[HSE06 hybrid DFT] TaWRu in Amm2, #38: density of states within about 0.2 eV of the Fermi level = 0.607 states/eV per atom
[GGA-PBEsol] cubic BP: mean electronic relative permittivity = 9.336, mean lattice thermal conductivity at 300 K = 498.7 W/(m K), mean lattice thermal conductivity at 300 K with a single isotope of each element = 557.9 W/(m K), long-wavelength refractive index (mean over directions) = 3.055, birefringence (extraordinary less ordinary index) = 0.000; vs experiment: electronic permittivity 8.6 (zincblende), thermal conductivity 500 W/(m K) (cubic, 298 K), refractive index 3.1 (zincblende, 300 K)
[rVV10] TaWS₄ in P6̄m2, #187: density of states within about 0.2 eV of the Fermi level = 0.416 states/eV per atom, shear modulus (Hill average) = 33.81 GPa, Young's modulus (Hill average) = 85.12 GPa, Poisson's ratio (Hill average) = 0.259
[SG4] WN in P63mc: density of states within about 0.4 eV of the Fermi level = 0.397 states/eV per atom
[PBEsol+DMFT] PdAu₂In in P4/mmm, #123: calculated band gap = 0.00 eV
[HSE06 hybrid DFT] NbCoNiSi₂ in F222, #22: calculated band gap = 0.00 eV
[HSE06 hybrid DFT] AgAlSe₂ in R3̄m, #166: calculated band gap = 1.67 eV; vs experiment: AgAlSe2 (chalcopyrite, I-42d): band gap 2.55 eV
[r²SCAN+rVV10] LiScPb₂O₆ in R3, #146: formation energy = -1.91 eV/atom
[GGA-PBEsol] CaMgSe2 in Cmcm: volume = 24.9 Å³/atom
[PET-OMAD-S (machine-learned potential)] AgAlGeS₄ in I4̄, #82: shear modulus (Hill average) = 19.07 GPa, Young's modulus (Hill average) = 49.22 GPa, elastic constant C11 = 54.81 GPa, elastic constant C12 = 21.69 GPa, elastic constant C13 = 36.44 GPa, elastic constant C33 = 62.85 GPa
[GGA-PBEsol] MoRhPt in I4mm, #107: volume = 14.5 Å³/atom
[r2SCAN meta-GGA] ScNbO₄ in Cmc2₁, #36: static dielectric constant = 24.8
[DFT-LDA] MAX-phase Mo₂GaC, biaxially strained by +2% in the (0001) plane: lowest optical phonon at the zone centre (negative if imaginary) = 88.68 cm⁻¹
[r²SCAN+rVV10] Sn₂Pb₃Si₃ in Cmm2, #35, ε_biax = +1% in the (001) plane, all other strains zero: density of states within about 0.2 eV of the Fermi level = 0.127 states/eV per atom
[GGA-PBEsol] LaNiPtGa in R3m, #160 (remark: doubtful): mean Fermi velocity = 4.585 10⁵ m/s
[HSE06 hybrid DFT] NbCuAl in P4/nmm, #129 (remark: doubtful: it includes the strain energy of another functional's geometry): formation energy = -0.12 eV/atom